Calculated properties

1. CsTl2NbTe4 (I-42m): AM05 (remark: doubtful) mean electron mass 0.91 electron masses
2. Cd3ZnSTe3 (R3m): r²SCAN mean electron mass 0.11 electron masses
3. ordered Cd0.8Hg0.2S0.8Se0.2 (R3m): GGA-PBEsol mean electron mass 0.06 electron masses
4. PdO2 (palladium(IV) oxide) (P-3m1): r²SCAN+D3(BJ) mean electron mass 0.74 electron masses
5. SrP2O6 (P-31m): r²SCAN mean electron mass 0.54 electron masses
6. HfSc2MgO6 (R3): GGA-PBEsol (remark: doubtful) mean electron mass 2.12 electron masses
7. Ba3SrHf2S8 (C2): GGA-PBEsol mean electron mass 2.00 electron masses
8. SnRbAs (P3m1): GGA-PBEsol mean electron mass 0.15 electron masses
9. ordered MgSn0.5Si0.5N2 (I-42m): PBEsol+D3(BJ) mean electron mass 0.23 electron masses
10. WZn3N4 (I-42m): r²SCAN mean electron mass 0.66 electron masses
11. AlGa3BP5 (Imm2): TASK mean electron mass 0.36 electron masses
12. BiGaMg2O6 (R3): GGA-PBEsol mean electron mass 0.33 electron masses
13. CdCu2Cl4 (P-42m): GFN1-xTB (tight binding) mean electron mass 0.58 electron masses
14. CdBe3Se2Te2 (C2): GGA-PBEsol (remark: doubtful) mean electron mass 0.49 electron masses
15. BiZnSrNa (F-43m): GGA-PBEsol (remark: doubtful: the gap is so narrow that the bands may be inverted) mean electron mass 0.20 electron masses
16. HfZnS2O (Cc): HSE (remark: doubtful) mean electron mass 0.69 electron masses
17. PbZr3Ba4O12 (Im-3m): vdW-DF-cx mean electron mass 0.36 electron masses
18. GeAs2S4 (R-3m): rVV10 mean electron mass 0.23 electron masses
19. CsPdO6I (P312): r²SCAN mean electron mass 2.12 electron masses
20. ordered LiCdBr0.5Cl2.5 (P1): r²SCAN+rVV10 mean electron mass 0.43 electron masses
21. Al3P2As (P-4m2): AM05 mean electron mass 0.31 electron masses
22. CrSrF6 (P312): HISS (remark: doubtful) mean electron mass 7.36 electron masses
23. MgHgZnS3 (P3m1): GLLB-SC mean electron mass 0.18 electron masses
24. NaBrF2 (P63/mmc): GGA-PBEsol mean electron mass 0.81 electron masses
25. CaMgSi2N4 (I-4): PBEsol+U mean electron mass 0.37 electron masses
26. LaCdAsO (P4/nmm): r²SCAN mean electron mass 0.23 electron masses
27. MgScIrSn (F-43m): DFT-LDA mean electron mass 0.30 electron masses
28. Sn2Si7Ge (Cm): r²SCAN mean electron mass 0.27 electron masses
29. GaBP2 (Cm): GGA-PBEsol mean electron mass 0.39 electron masses
30. SnGa2Te (I-42d): HSEsol+SOC mean electron mass 0.03 electron masses
31. Cs3RbCl4 (Cmmm): r²SCAN mean electron mass 0.43 electron masses
32. ZnPb3S3Te (R3m): PBEsol+U mean electron mass 0.39 electron masses